First-principles data

r²SCAN+rVV10 gives a (100)-oriented surface of TaZrN2 (P4/mmm) a work function of 2.64 eV.
r²SCAN predicts that the (21-31) surface of YPt5 (P6/mmm) has a work function of 4.91 eV.
r²SCAN predicts that a (001)-oriented surface of ZnGd2 (I4/mmm) has a work function of 3.36 eV.
r²SCAN gives a (10-10)-oriented surface of Ga2MoTi3 (P-3m1) a work function of 3.98 eV.
r²SCAN gives a (310)-oriented surface of WNb4Si3 (I4/mcm) a work function of 4.13 eV.
r²SCAN predicts that a (100)-oriented surface of Al3TaTi4 (I4/mcm) has a work function of 3.75 eV.
PBEsol predicts that a (21-30)-oriented surface of TaBaS3 (P6_3/mmc) has a work function of 3.73 eV.
r²SCAN gives a (010)-oriented surface of Ti2Ge3 (Cmce) a work function of 4.49 eV.
r²SCAN gives a (201)-oriented surface of Pd4LaAs2 (P4_2/mnm) a work function of 4.11 eV.
rev-vdW-DF2 gives a (0001)-oriented surface of As3TeSe2 (P-3m1) a work function of 4.47 eV.
r²SCAN+rVV10 gives a (112)-oriented surface of SnHf3 (I4/mmm) a work function of 4.21 eV.
r²SCAN gives a (001)-oriented surface of RhErP (Pnma) a work function of 3.94 eV.
r²SCAN predicts that a (110)-oriented surface of NbZr4Te4 (I4/m) has a work function of 3.45 eV.
r²SCAN gives the (210) surface of Nb6RhAu (Pm-3) a work function of 4.12 eV.
r²SCAN predicts that a (910)-oriented surface of Ga5Pd13 (C2/m) has a work function of 4.80 eV.
r²SCAN gives a (10-10)-oriented surface of RuZr5Sb3 (P6_3/mcm) a work function of 3.93 eV.